## YbHg in Pm-3m, #221
hybrid DFT (HSE06) results
calculated E_gap: 0.00 eV

## KLi7O4 in P-43m
hybrid DFT (HSE06) results
calculated E_gap: 5.63 eV

## Mg4ZnSn3(110) surface in P4/mmm, #123, 4.5 Å thick film
hybrid DFT (HSE06) results
remark: doubtful: it includes the strain energy of another functional's geometry
surface energy γ: 0.59 J/m2

## TiSnS3Se, neutral tin-on-titanium antisite defect (Sn_Ti) (next to 4 S and 2 Se) in a sheet, 36-atom host supercell
hybrid DFT (HSE06) results
remark: doubtful
CBM depth below vacuum: 5.38 eV

## Ge9Si in Cm, #8
hybrid DFT (HSE06) results
calculated largest Eg near the Fermi energy: 0.864 eV
calculated occupied-unoccupied gap: 0.864 eV

## UAs (uranium arsenide) in Fm-3m, #225, neutral vacant arsenic site (Va_As), 32-site supercell, μ_As at the As-rich limit
DFT (PBEsol) results
defect formation enthalpy ΔHf: 4.28 eV

## Fe6Co, (11-20) slab, ~10 Å slab cut parallel to {321} of the cubic parent structure, with Mn occupying the outermost Fe sites
DFT (r2SCAN) results
net spin moment: 2.75 μ_B/atom

## Rh4CoGa5 in P4/mmm, #123
PET-OMat-S (machine-learned potential) results
remark: without LO-TO splitting
highest optical phonon frequency at Γ: 232 cm^-1

## In2PSb in Pm, #6, neutral vacant indium site (Va_In) (site 5 of 6), 24-atom host supercell
MS0 results
calculated occupied-unoccupied gap: 0.000 eV

## chalcopyrite zinc germanium phosphide in I-42d, #122, niobium at the germanium position (Nb_Ge), 1-in-8 replacement
optPBE-vdW results
cell spin magnetic moment: 0.998 μ_B
largest local spin magnetic moment μ_spin: 0.564 μ_B

## Cd3HgSe2Te2 in Cmm2, #35, sulfur at the tellurium position (S_Te), 1-in-8 replacement
DFT (r2SCAN) results
unit-cell parameter a: 8.934 Å
cell parameter along the b axis: 8.935 Å
c lattice constant: 6.294 Å
average distance from the dopant site to its 4 nearest neighbors: 2.577 Å
ΔV/V (per-atom volumes): -2.051 %

## YSc2S3(10-10) surface in P-3m1, #164, 6.4 Å thick film
SevenNet-0 (machine-learned potential) results
surface energy γ: 0.95 J/m2

## WMoIrAg(010) surface in Pmm2, #25, 11.2 Å thick film
hybrid DFT (HSE06) results
work function Φ: 4.96 eV

## B-type scandium oxide in C2/m, #12, platinum at the scandium position (Pt_Sc) (site 3 of 3), 1-in-12 replacement
hybrid DFT (HSE06) results
unit-cell parameter a: 13.20 Å
cell parameter along the b axis: 3.201 Å
c lattice constant: 8.003 Å
average distance from the dopant site to its 6 nearest neighbors: 2.134 Å
ΔV/V (per-atom volumes): 0.246 %

## V2Ni13 in P-1, #2
DFT (r2SCAN) results
density of states N(E) averaged over approximately EF ± 0.4 eV: 1.260 states/eV per atom

## CuZn2P2O8 in P-1, neutral O vacancy (site 3 of 4), 26-atom cell, from the pure elements
DFT (r2SCAN) results
remark: doubtful
defect formation enthalpy ΔHf: 4.85 eV

## Cs2U2O7 (cesium diuranate) in C2/m, #12, neutral vacant oxygen site (Va_O) (4-fold site), relative to the pure elements, supercell of 33 atoms
DFT (PBEsol) results
defect formation enthalpy ΔHf: 4.22 eV

## La2Ti2O7 in C2/m, neutral O vacancy (site 1 of 3), 33-atom cell, from the pure elements
DFT (PBEsol) results
defect formation enthalpy ΔHf: 5.98 eV

## Nb2VW in P4/mmm, #123, iron at the vanadium position (Fe_V), 1-in-8 replacement
hybrid DFT (HSE06) results
remark: not the ground state; doubtful
density of states N(E) averaged over approximately EF ± 0.4 eV: 0.931 states/eV per atom

## Fr2ZnF4 in I4/mmm, #139, oxygen at the fluorine position (O_F) (next to 1 Zn), 1-in-20 replacement
hybrid DFT (HSE06) results
calculated occupied-unoccupied gap: 2.907 eV
cell spin magnetic moment: 1 μ_B
largest local spin magnetic moment μ_spin: 0.740 μ_B

## Hf4ZnGaN2 in P-6m2, #187, neutral vacant zinc site (Va_Zn), 32-atom host supercell
HSE12s results
density of states N(E) averaged over approximately EF ± 0.4 eV: 0.328 states/eV per atom

## HfTaSi in Ima2, #46
HISS results
density of states N(E) averaged over approximately EF ± 0.4 eV: 0.379 states/eV per atom

## Mg2Cd3Te5(100) surface in Imm2, #44, 4.6 Å thick film
hybrid DFT (HSE06) results
average nearest-neighbor distance: 2.740 Å
extent of the slab's atomic coordinates along the surface normal: 2.797 Å
minimum interatomic distance: 2.723 Å

## Co2MoSi3(11-20) surface in R3m, #160, 5.7 Å thick film
HSEsol results
calculated minimum direct band gap: 0.276 eV